DFT results

* Cs5AgO2Te (space group P4/mmm, no. 123): r²SCAN + spin-orbit coupling valence-band spin-splitting energy 0.00 meV, VB spin-splitting coefficient α 0.00 eV Å, SOC-induced conduction-band spin splitting 0.00 meV, linear spin-splitting coefficient of the conduction band 0.00 eV Å
* FePt2Cu (space group I4/mmm, no. 139): r2SCAN saturation magnetisation μ_0M_s 0.86 T, Fermi-level spin polarization -30 %
* RbTlSe3 (space group Cmc21, no. 36): r²SCAN+rVV10 shifted to the HSE06 gap computed E_onset − E_g 0.15 eV, optical absorption edge at 10 μm⁻¹ (direct transitions only) 1.86 eV, direct-transition absorption coefficient α(589 nm) 13 per μm, maximum theoretical PV efficiency for a 0.5-micrometer-thick absorber (direct absorption only) 28.4 %
* Sr2Ir3PtGa4 (space group P-4m2, no. 115): r2SCAN interband contribution to ε_2 at 3 eV 11, interband contribution to ε_2 at 5 eV 5.0
* Sr2Rh3 (space group Cmce, no. 64): r2SCAN interband contribution to ε_2 at 0.5 eV 67, interband contribution to ε_2 at 0.75 eV 51, interband contribution to ε_2 at 1 eV 35, interband contribution to ε_2 at 1.25 eV 24, interband contribution to ε_2 at 1.5 eV 18, interband contribution to ε_2 at 2 eV 16
* CaFeSn2O6 (space group P42/nmc, no. 137): r²SCAN+U per-atom electron population of the occupied O(2p) states 5.1, mean energy of the filled oxygen 2p states measured from the valence band edge -3.64 eV
* NaTl3Np2S6 (space group C2/m): r²SCAN+rVV10 electron effective mass along the a axis 6.0 m_e, effective electron mass along c* 12 m_e, electron effective mass along b 15 m_e
* Y3Mg3PdPtCu (space group P-6): r2SCAN bulk modulus B 76 GPa